First-principles data

a 3-atom Pd cluster on α-cristobalite SiO2(101) with 4.9 single silanols per nm², lowest flat-lying form
functional: r2SCAN+rVV10
remark: the flat form isn't level
shortest Pd-Pd distance in the cluster: 2.45 Å
shortest distance to a surface H atom: 2.20 Å
net Bader charge of the cluster: 0.06 e
total Hirshfeld spin moment of the cluster: 0.1 μB
energy to detach the cluster from the support with its shape held frozen (positive if bound): 1.65 eV

wurtzite gallium nitride [P63mc], Ni_{Ga} defect, charge -1, spin 1, about C1 symmetry, nucleus: Ni with 4 N at 2.01 to 2.03 Å, part of the defect and with the most spin
functional: r2SCAN on HSE06 geometries
remark: transition-metal guests' couplings missed their lab check; the orbital term is left out, and may be large
⁶¹Ni anisotropic hyperfine interaction constant b (A∥ = a + 2b): 11.2 MHz

additional C atom in a-Ta4N5, in one cell, at the highest saddle of the easiest endless path, with nearby atoms N 1.45, Ta 2.09, Ta 2.22, Ta 2.25, Ta 2.33 Å away, without zero-point energy
functional: PBEsol on rescaled r2SCAN geometries
remark: not checked against measurements; for H in metallic glasses such barriers are mostly above the measured ones; a learned potential made the glass
activation energy of permeation (per atom, from diamond): 3.52 eV
activation energy of the diffusion coefficient: 3.62 eV

model native oxide of Cu: Cu2O(100), bridging OH coverage 5.6 per nm², HfCl4 adsorbed on a full inhibitor layer of aniline (bound by aniline + OH* → C6H6N* + H2O; 4.2 per nm²), less one molecule per cell,, 1.43 nm² cell, gas at 10 Pa
functional: transition-state theory on r2SCAN+rVV10
remark: not checked against measurements; with estimated vibrations
log10 of the equilibrium site occupancy (fraction of sites) by the intact molecule at 250 °C, neglecting reactions: -0.2

bare Mo(110), (diisopropylamino)silane adsorbed, 1.12 nm² cell, gas at 10 Pa
functional: transition-state theory on rev-vdW-DF2//r2SCAN+rVV10
remark: this method missed its lab check on desorption
log10 of the equilibrium site occupancy (fraction of sites) by the intact molecule at 250 °C, neglecting reactions: 0.0

otherwise clean 2×1 surface of fully strained Si0.5Ge0.5(001) on Si, in-plane strain −2.0%, reaction SiH2Cl* → SiH2* + Cl* (decomposition of an adsorbed fragment; the group's Cl moves to a surface Si atom that is three or more bonds from its site, and its Si atom bonds to a surface Ge atom that is two bonds from its site) at the two atoms of one dimer (Si-SiH2Cl and Si-Cl), 2.36 nm² cell
functional: r2SCAN+rVV10
remark: a state with two lone dangling bonds may have a lower, spin-polarized form; one random arrangement of the alloy; the reference surface relaxed to a lower form
difference in zero-point energy between products and reactants (products minus reactants): 0.00 eV

amorphous In-Ga-Zn oxide (In:Ga:Zn = 1:3:2), Zn atom (neighbours O at 1.94, 1.97, 1.98 and 2.07 Å; nearest metal Ga at 2.94 Å; 4.92 Å from the defect) at an O vacancy (charge +1; the missing O was bonded to 1 In and 2 Ga; nearest metals Ga at 1.8 Å, Ga at 1.8 Å, In at 2.5 Å, Ga at 3.0 Å and Zn at 3.2 Å)
functional: DFT (r2SCAN)
remark: a learned potential made the glass; this form is never the stable one in HSE06
atomic s spin population ρs in the PAW sphere: 0.003 electrons
p spin population ρp inside the atom's PAW sphere: 0.003 electrons
d-orbital spin population in the atom's PAW sphere: 0.002 electrons

gas-phase reaction Al(CH3)I2 → AlI2 + CH3
functional: rev-vdW-DF2//PBE0-D3(BJ)
remark: not checked against measurements
ΔrH(298 K): 311.7 kJ mol⁻¹